DFT results

the study of a defect (r2SCAN, against HSE06's band edges, with one trapped carrier's self-interaction removed) run on BN (F-43m), C on N's site finished: defect's formation energy in mid-gap, under the growth that favours it = 0.76 eV
r2SCAN+rVV10 run on rhombohedral BiSc2Te (R-3m) finished: bulk modulus = 67 GPa